| Crystal | Functional | Energy from the start [eV] |
|---|---|---|
| SiO2: α-quartz with 3 O added, in charge state −2, structure 516fbf | PBEsol | -0.64 |
| HfO2: monoclinic HfO2 with 2 F and 1 Ti added, and 1 Hf and 1 O removed, structure 080b5b | r2SCAN | -1.11 |